magnesium cobalt pyrophosphate (MgCoP2O7) in P21/c; r2SCAN+U; magnitude of the Co quadrupole coupling constant: 88.4 MHz; highest pure quadrupole resonance frequency of cobalt: 18.3 MHz
SrBa2TeO6 in R-3; r2SCAN; magnitude of the Sr quadrupole coupling constant: 12.5 MHz; highest pure quadrupole resonance frequency of strontium: 2.08 MHz; tellurium electric field gradient (Vzz): 0.097 ×10²¹ V/m²; (Vxx − Vyy)/Vzz at the Te site: 0.00; oxygen electric field gradient (Vzz): 9.45 ×10²¹ V/m²; (Vxx − Vyy)/Vzz at the O site: 0.09
potassium sodium scandium bromide (KNa2ScBr6) in R3; r2SCAN+rVV10; magnitude of the Sc quadrupole coupling constant: 1.20 MHz; highest pure quadrupole resonance frequency of scandium: 0.258 MHz
potassium nickel fluoride (K2NiF5) in P4/mmm; r2SCAN+U; magnitude of the Ni quadrupole coupling constant: 42.0 MHz; highest pure quadrupole resonance frequency of nickel: 21.0 MHz
cesium copper palladium fluoride (CsCuPdF5) in Imma; r2SCAN+U; magnitude of the Cu quadrupole coupling constant: 163 MHz; highest pure quadrupole resonance frequency of copper: 81.6 MHz
rubidium cerium manganese selenide (RbCeMnSe3) in Cmcm; r2SCAN+rVV10; magnitude of the Mn quadrupole coupling constant: 27.4 MHz; highest pure quadrupole resonance frequency of manganese: 8.13 MHz
YAgAu2Zn2 intermetallic in P-3m1; r2SCAN; magnitude of the Zn quadrupole coupling constant: 17.1 MHz; highest pure quadrupole resonance frequency of zinc: 5.14 MHz
RbBeH3 in P21/c; r2SCAN; magnitude of the Be quadrupole coupling constant: 0.857 MHz; highest pure quadrupole resonance frequency of beryllium: 0.446 MHz
CsLaSeS in R3m; r2SCAN+rVV10; magnitude of the S quadrupole coupling constant: 0.196 MHz; highest pure quadrupole resonance frequency of sulfur: 0.098 MHz
NiGeO3 in R-3; r2SCAN+U; magnitude of the Ge quadrupole coupling constant: 10.7 MHz; highest pure quadrupole resonance frequency of germanium: 1.78 MHz; oxygen electric field gradient (Vzz): -7.36 ×10²¹ V/m²; (Vxx − Vyy)/Vzz at the O site: 0.51; magnitude of the O quadrupole coupling constant: 4.56 MHz; highest pure quadrupole resonance frequency of oxygen: 1.31 MHz
Be4B6O12S in I-43m; r2SCAN; magnitude of the B quadrupole coupling constant: 0.022 MHz; highest pure quadrupole resonance frequency of boron: 0.011 MHz; oxygen electric field gradient (Vzz): -10.5 ×10²¹ V/m²; (Vxx − Vyy)/Vzz at the O site: 0.53; magnitude of the O quadrupole coupling constant: 6.49 MHz; highest pure quadrupole resonance frequency of oxygen: 1.86 MHz
melilite-type Be2Dy2GeO7; r2SCAN; magnitude of the Ge quadrupole coupling constant: 2.91 MHz; highest pure quadrupole resonance frequency of germanium: 0.485 MHz
ordered Cs0.5K0.5TlF2 in P2/m; r2SCAN; magnitude of the K quadrupole coupling constant: 1.40 MHz; highest pure quadrupole resonance frequency of potassium: 0.788 MHz
lanthanum titanium oxide (LaTi2O5) in Pmmn; r2SCAN+U; magnitude of the Ti quadrupole coupling constant: 29.1 MHz; highest pure quadrupole resonance frequency of titanium: 6.10 MHz
Zr4CuZn in I422; r2SCAN; magnitude of the Cu quadrupole coupling constant: 17.0 MHz; highest pure quadrupole resonance frequency of copper: 8.52 MHz; zinc electric field gradient (Vzz): 4.33 ×10²¹ V/m²; (Vxx − Vyy)/Vzz at the Zn site: 0.00; magnitude of the Zn quadrupole coupling constant: 12.8 MHz; highest pure quadrupole resonance frequency of zinc: 3.83 MHz
RbGeSbSe3 in P21/m; r2SCAN+rVV10; magnitude of the Ge quadrupole coupling constant: 38.7 MHz; highest pure quadrupole resonance frequency of germanium: 6.43 MHz; antimony electric field gradient (Vzz): 0.99 ×10²¹ V/m²; (Vxx − Vyy)/Vzz at the Sb site: 0.78; magnitude of the Sb quadrupole coupling constant: 13.0 MHz; highest pure quadrupole resonance frequency of antimony: 3.56 MHz
C6H3N2SBr in P-1; r2SCAN+rVV10; magnitude of the Br quadrupole coupling constant: 560 MHz; highest pure quadrupole resonance frequency of bromine: 281 MHz
Zr2TaIn intermetallic in P4/mmm; r2SCAN; magnitude of the Ta quadrupole coupling constant: 1905 MHz; highest pure quadrupole resonance frequency of tantalum: 408 MHz; indium electric field gradient (Vzz): -4.94 ×10²¹ V/m²; (Vxx − Vyy)/Vzz at the In site: 0.00; magnitude of the In quadrupole coupling constant: 92.2 MHz; highest pure quadrupole resonance frequency of indium: 15.4 MHz
strontium lanthanum oxide (Sr2La2O5) in Cmce; r2SCAN; magnitude of the La quadrupole coupling constant: 22.5 MHz; highest pure quadrupole resonance frequency of lanthanum: 4.83 MHz
La2Cu15Zn2 intermetallic in R-3m; r2SCAN; magnitude of the Zn quadrupole coupling constant: 5.37 MHz; highest pure quadrupole resonance frequency of zinc: 1.61 MHz
lithium copper germanide (Li3Cu2Ge2) in R-3m; r2SCAN; magnitude of the Ge quadrupole coupling constant: 60.0 MHz; highest pure quadrupole resonance frequency of germanium: 10.0 MHz
VPd9Cu2 intermetallic in P4/mmm; r2SCAN; magnitude of the Cu quadrupole coupling constant: 1.44 MHz; highest pure quadrupole resonance frequency of copper: 0.719 MHz
Mg2ZnInGa intermetallic in P21/m; r2SCAN; magnitude of the In quadrupole coupling constant: 214 MHz; highest pure quadrupole resonance frequency of indium: 34.7 MHz; gallium electric field gradient (Vzz): 5.32 ×10²¹ V/m²; (Vxx − Vyy)/Vzz at the Ga site: 0.41; magnitude of the Ga quadrupole coupling constant: 22.0 MHz; highest pure quadrupole resonance frequency of gallium: 11.3 MHz
potassium strontium zinc fluoride (KSrZnF6) in Imma; r2SCAN; magnitude of the Sr quadrupole coupling constant: 54.1 MHz; highest pure quadrupole resonance frequency of strontium: 9.01 MHz; zinc electric field gradient (Vzz): -8.06 ×10²¹ V/m²; (Vxx − Vyy)/Vzz at the Zn site: 0.01; magnitude of the Zn quadrupole coupling constant: 23.8 MHz; highest pure quadrupole resonance frequency of zinc: 7.13 MHz
thallium silver hafnium sulfide (TlAgHfS3) in P21/m; r2SCAN; magnitude of the Hf quadrupole coupling constant: 761 MHz; highest pure quadrupole resonance frequency of hafnium: 146 MHz
Y5NiIn2 in Pbam; r2SCAN; magnitude of the In quadrupole coupling constant: 229 MHz; highest pure quadrupole resonance frequency of indium: 38.2 MHz
iron aluminum germanide (Fe4AlGe) in Pmc21; r2SCAN; magnitude of the Ge quadrupole coupling constant: 15.5 MHz; highest pure quadrupole resonance frequency of germanium: 2.56 MHz
zirconium niobium oxide (ZrNbO4) in I41md; r2SCAN; magnitude of the Nb quadrupole coupling constant: 17.4 MHz; highest pure quadrupole resonance frequency of niobium: 2.87 MHz
Ti6MnCu in I4/mmm; r2SCAN; magnitude of the Cu quadrupole coupling constant: 3.25 MHz; highest pure quadrupole resonance frequency of copper: 1.62 MHz
beta-sodium borohydride in P42/nmc; r2SCAN; magnitude of the B quadrupole coupling constant: 0.0055 MHz; highest pure quadrupole resonance frequency of boron: 0.0028 MHz; hydrogen electric field gradient (Vzz): 1.80 ×10²¹ V/m²; (Vxx − Vyy)/Vzz at the H site: 0.01; magnitude of the H quadrupole coupling constant: 0.124 MHz; highest pure quadrupole resonance frequency of hydrogen: 0.094 MHz
Bi2EuO4I in P4/mmm; r2SCAN; magnitude of the O quadrupole coupling constant: 4.14 MHz; highest pure quadrupole resonance frequency of oxygen: 1.14 MHz; iodine electric field gradient (Vzz): 11.9 ×10²¹ V/m²; (Vxx − Vyy)/Vzz at the I site: 0.00; magnitude of the I quadrupole coupling constant: 197 MHz; highest pure quadrupole resonance frequency of iodine: 59.2 MHz
scandium zirconium sulfide (ScZrS3) in P21/m; r2SCAN; magnitude of the Zr quadrupole coupling constant: 11.4 MHz; highest pure quadrupole resonance frequency of zirconium: 3.12 MHz